First-principles data

[PET-MAD, Reuss's bound at 300 K (on a structure that the potential relaxed and DFT didn't)] CdCN2 in R-3m: bulk modulus in the Reuss approximation at 300 K computed with a machine-learned force field = 80 GPa
[a learned potential, Reuss's bound at 300 K, on a structure that the potential relaxed and DFT didn't] Hf3Os5Sc4 in P4/mmm, no. 123: bulk modulus in the Reuss approximation at 300 K computed with a machine-learned force field = 125.6 GPa
[PET-MAD, Reuss's bound at 300 K (on a structure that the potential relaxed and DFT didn't)] InVMoO7 in R3: bulk modulus in the Reuss approximation at 300 K computed with a machine-learned force field = 15 GPa